DFT results

compound, system, functional, remark, "E_bind of H (isolated-atom reference, positive = stable against loss of the atom), EF at the amorphous InGaZnO4 VBM [eV]", "binding energy Eb referenced to an isolated H atom, positive for a bound state, for the Fermi level at the middle of the amorphous InGaZnO4 band gap [eV]", "dissociation energy for release of a free H atom, EF = E_CBM of a-InGaZnO4 [eV]"
"aluminum on gallium's site with extra hydrogen near the interface of amorphous SiO2 on amorphous InGaZnO4, model 2", 4.1 angstroms inside the InGaZnO4 (amorphous) from interface 1, HSE06, one site in one model; not checked against measurements, 5.39, 4.08, 2.76